DFT results

With hybrid DFT (HSE06), we obtain for a neutral O interstitial in SrRu2GeP in I4mm (25-atom cell, from the pure elements) (remark: doubtful: it includes the strain energy of another functional's geometry) a formation enthalpy of -2.92 eV.
With PET-MAD-S 1.6 (machine-learned potential), we obtain for a neutral Ti vacancy (next to 6 N) in Ti3CN2 in P4/nmm (48-atom cell, from the pure elements) a formation enthalpy of 3.69 eV.
Calculations on a neutral yttrium vacancy defect in Ga4InRhY in P4/mmm, no. 123 (28-atom cell, from the pure elements) with PET-OMat-S (machine-learned potential) yield a formation enthalpy of 2.66 eV.
Calculations on a neutral zirconium vacancy defect (site 2 of 3) in TiZr5N6 in C2/m, no. 12 (36-atom cell, from the pure elements) with DFT (PBEsol) (remark: doubtful) yield a formation enthalpy of 3.23 eV.